{"formula": "BiSbTe3", "case": "neutral Bi-on-Sb antisite in a sheet, 20-atom cell", "xc": "PBE+D3(BJ)", "ionisation energy [eV]": 5.2}
{"formula": "monoclinic MgCdCl4", "sg": "C2/m", "case": "freestanding sheet, 2 monolayers", "xc": "WC", "ionisation energy [eV]": 7.9}
{"formula": "Mo3S4Se2", "case": "neutral S-on-Se antisite (site 2 of 2) in a sheet, 27-atom cell", "xc": "PBEsol", "remark": "doubtful", "ionisation energy [eV]": 5.7}
{"formula": "Mg2CdHg2S5", "sg": "I-4m2", "case": "(100) surface, 4.1 Å film", "xc": "HSEsol", "remark": "doubtful: the cells may differ in a second way, such as a distortion that only some of them made, so their differences needn't come from the stated change", "ionisation energy [eV]": 6.2}
{"formula": "monoclinic ScBiSb2Te6", "sg": "Cm", "case": "freestanding sheet, 2 monolayers", "xc": "LDA", "remark": "doubtful", "ionisation energy [eV]": 5.7}
{"formula": "monoclinic Hf2SSe3", "sg": "C2/m", "case": "freestanding sheet, 3 monolayers", "xc": "PBE+D3(BJ)", "ionisation energy [eV]": 5.6}
{"formula": "(100) o-HfO2 surface", "sg": "Pca2_1", "case": "7.8 Å thick layer", "xc": "r2SCAN", "ionisation energy [eV]": 7.5}
{"formula": "(10-10) hexagonal ZnTe surface", "sg": "P6_3mc", "case": "3.7 Å thick layer", "xc": "LDA", "ionisation energy [eV]": 5.7, "experiment": "ZnTe (cubic): ionisation energy = 5.76 eV (298 K, photoelectric threshold)"}
{"formula": "(010) monoclinic Al4P3As surface", "sg": "Cm", "case": "3.9 Å thick layer", "xc": "PBEsol", "ionisation energy [eV]": 5.9}
{"formula": "(001) rutile GeO2 surface", "case": "10.2 Å thick layer", "xc": "r2SCAN", "ionisation energy [eV]": 7.2}
{"formula": "Ga6Te2SSe3", "case": "sheet", "xc": "PBEsol+SOC", "remark": "doubtful", "ionisation energy [eV]": 5.5}
{"formula": "CdPSe3", "sg": "R-3", "case": "sheet, 1 layer", "xc": "PBEsol+D3", "ionisation energy [eV]": 5.5}
{"formula": "GaAlN2", "sg": "P4/mmm", "case": "(110) surface, 12.4 Å film", "xc": "PBEsol", "ionisation energy [eV]": 4.4}
{"formula": "trigonal Hf3SeS5", "sg": "P31m", "case": "freestanding sheet, 2 monolayers", "xc": "LDA", "ionisation energy [eV]": 6.3}
{"formula": "(001) wolframite-type ScTaO4 surface", "sg": "P2/c", "case": "10.2 Å thick layer", "xc": "PBEsol", "ionisation energy [eV]": 6.7}
{"formula": "(10-10) trigonal AlGa5N6 surface", "sg": "P31m", "case": "9.6 Å thick layer", "xc": "HSE06@PBE", "ionisation energy [eV]": 6.8}